DFT-PBEsol run on LaPtGa2 intermetallic (Cmcm) (remark: without LO-TO splitting) finished: top zone-centre optical mode = 228 cm-1
MACE-MPA-0+D3(BJ) (machine-learned potential) run on GeInTe3 (R-3) (remark: without LO-TO splitting) finished: top zone-centre optical mode = 285 cm-1
rVV10 run on CoF2O6S2 (P-3) (remark: without LO-TO splitting) finished: top zone-centre optical mode = 1133 cm-1
rVV10 run on SeSnTeZn (P63mc) (remark: without LO-TO splitting) finished: top zone-centre optical mode = 207 cm-1